Formula, Symmetry, System, Functional, Remark, Result
1T-platinum ditelluride, -, "S at the Te position (S_Te), 1/18 substitution", MS-PBEl, -, N(E) within ~0.4 eV of E_F 0.377 states/eV per atom
W2Ir3Zn, P4/mmm, "Li substituting for Zn, 1 in 4", hybrid DFT (HSE06), -, ΔE_sub 0.48 eV
Cd2Hg2SeTe3, Pmm2, "As substituting for Te (site 1 of 2), 1 in 12", vdW-DF3-opt2, doubtful: it includes the strain energy of another functional's geometry, ΔE_sub 1.02 eV
half-Heusler VRuSb, #216, "Os at the Ru position (Os_Ru), 1/8 substitution", SCAN, doubtful: it includes the strain energy of another functional's geometry, ΔE_sub 0.36 eV
MgAl2B6, #191, -, SevenNet-l3i5 (machine-learned potential), -, atomic volume 8.9 Å³/atom
AlB2P2As, C2, "Se substituting for P (next to 2 Al and 2 B), 1 in 12", r²SCAN+rVV10, -, ΔE_sub 0.54 eV
InGaAlSb3, #6, "Ge at the Sb position (Ge_Sb) (next to 2 Al, 1 Ga and 1 In), 1/12 substitution", DFT (r2SCAN), -, a-axis lattice constant 7.611 Å; unit-cell parameter b 4.401 Å; c 10.91 Å; average nearest-neighbor distance at the 4-coordinate dopant site 2.529 Å; volume change per atom -2.087 %
TaWGe2Si2, #123, -, SevenNet-l3i5 (machine-learned potential), without LO-TO splitting, highest-frequency Γ mode without LO–TO splitting 463 cm^-1
HfVGe (001) surface, #129, 21.6 Å thick film, r²SCAN+SOC, -, N(E) within ~0.2 eV of E_F 0.678 states/eV per atom
Ga6PAs5, #6, "Si at the Ga position (Si_Ga) (site 3 of 6), 1/12 substitution", SG4, doubtful, ΔE_sub 1.17 eV
Nb4VRu, #65, -, DFT (PBEsol), -, E_f -0.13 eV atom⁻¹
CsRbPdSe2 (010) surface, #44, 15.2 Å thick film, DFT (PBEsol), -, E_vac − E_VBM 3.90 eV